Calculated properties

CCSD(T) with measured sublimation enthalpies gives the reaction 2 AlH3(N(CH3)3)(g) + 2 MoOCl4(g) → Mo(s) + MoO2Cl2(g) + 2 AlCl3(g) + 2 N(CH3)3(g) + 3 H2(g) a reaction enthalpy at 298 K of -7.14 eV. ωB97M(2) with measured sublimation enthalpies predicts that the reaction Ru(C6H6)(chd)(g) + 24 N2O(g) → Ru(s) + 12 CO2(g) + 7 H2(g) + 24 N2(g) (chd: 1,3-cyclohexadiene) (remark: the same calculation in ωB97M-V missed its lab check) has a reaction enthalpy at 298 K of -71.53 eV. ωB97M-V with measured sublimation enthalpies gives the reaction Rh(acac)3(g) + 9/2 N2H4(g) → Rh(s) + 9 HCN(g) + 6 CO(g) + 15 H2(g) (acac: acetylacetonate) (remark: this method missed its lab check) a reaction enthalpy at 298 K of 13.55 eV. ωB97M-V with measured sublimation enthalpies and rev-vdW-DF2's formation energy of the solid gives the reaction Co(iPr-amd)2(g) + Si2H6(g) → CoSi2(s) + 2 CH3CCH(g) + 4 CH3CN(g) + C2H4(g) + 8 H2(g) (iPr-amd: N,N'-diisopropylacetamidinate) (remark: this method missed its lab check) a reaction enthalpy at 298 K of 7.30 eV. CCSD(T) with measured sublimation enthalpies gives the reaction Ir(EtCp)(chd)(g) + 13/2 N2H4(g) → Ir(s) + 13 HCN(g) + 15 H2(g) (chd: 1,3-cyclohexadiene) a reaction enthalpy at 298 K of 9.27 eV. CCSD(T) with measured sublimation enthalpies and rev-vdW-DF2's formation energy of the solid gives the reaction TaCp(CO)4(g) + 2 SiH4(g) → TaSi2(s) + 5/2 C2H2(g) + 4 CO(g) + 4 H2(g) a reaction enthalpy at 298 K of 4.97 eV. ωB97M(2) with measured sublimation enthalpies and rev-vdW-DF2's formation energy of the solid predicts that the reaction NiCp(NO)(g) + 2 SiH3N(CH3)2(g) → NiSi2(s) + CpH(g) + 2 CH3NCH2(g) + H2(g) + NH3(g) + H2O(g) (remark: the same calculation in ωB97M-V missed its lab check) has a reaction enthalpy at 298 K of -1.26 eV. ωB97M-V with measured sublimation enthalpies and rev-vdW-DF2's formation energy of the solid predicts that the reaction Nb(CH3)3Cl2(g) + 19/2 SiHCl3(g) → NbSi2(s) + 3 SiCl3CH3(g) + 9/2 SiCl4(g) + 3 H2(g) + 7/2 HCl(g) (remark: this method missed its lab check) has a reaction enthalpy at 298 K of -2.65 eV.